1. K2Li2NpO4 [C2/m, #12], 237Np Mössbauer spectrum: r2SCAN meta-GGA isomer shift against NpAl2 (Np) -8 mm/s
2. Rb3Y2NpTe6 [C2/m, #12], 237Np Mössbauer spectrum: r²SCAN+rVV10 isomer shift against NpAl2 (Np) 25 mm/s
3. Ba3NpS6 [R-3c, #167], 237Np Mössbauer spectrum: r²SCAN+rVV10 isomer shift against NpAl2 (Np) -36 mm/s
4. Ag2AuNpCl8 [P-1], 237Np Mössbauer spectrum: r2SCAN meta-GGA isomer shift against NpAl2 (Np) -4 mm/s
5. Ca2MgNpO6 [P21/c], 237Np Mössbauer spectrum: r2SCAN meta-GGA isomer shift against NpAl2 (Np) -64 mm/s
6. ordered Ba0.5Sr1.5NpN3 [C2/m, #12], 237Np Mössbauer spectrum: r2SCAN meta-GGA isomer shift against NpAl2 (Np) -25 mm/s
7. Na3NpO4(OH)2 [Fdd2, #43], 237Np Mössbauer spectrum: r2SCAN meta-GGA isomer shift against NpAl2 (Np) -81 mm/s, quadrupole coupling (Np) -127.36 mm/s, field gradient Vzz (Np) -65.1 ×10²¹ V/m², field gradient's asymmetry (Np) 0.29
8. Cs3Tl2NpF9 [P-3m1, #164], 237Np Mössbauer spectrum: r2SCAN meta-GGA isomer shift against NpAl2 (Np) -6 mm/s